Compound & System & Theory & Remark & Intrinsic coercive field for forward switching, from the steepest slope of the energy path [MV/cm] & Ec,int from the path's maximum slope, backward direction [MV/cm] \\
\hline
polar Pca2₁ Hf0.5Zr0.5O2 containing Gd on 6.25% of cation sites together with compensating O-site vacancies on 1.56% of O sites & (001) film at +2% biaxial strain, one quasi-random Hf15Zr15Gd2O63 cell, uniform polarization reversal with the polar and spacer layers swapping roles & DFT (LDA) & the same calculation in r2SCAN+rVV10 missed its lab check; probably an upper bound; real films switch at far lower fields & 23.0 & 24.3 \\